Computed values

Formula, Symmetry, Theory, Resistivity from phonons at 300 K (in the basal plane) [μΩ cm], Resistivity from phonons at 300 K (along c) [μΩ cm], Electron-phonon coupling constant λ, Electrons' mean free path at 300 K [nm]
ordered ZrW0.5Mo0.5, "P4mm, no. 99", r²SCAN, 24.42, 39.42, 0.645, 3.917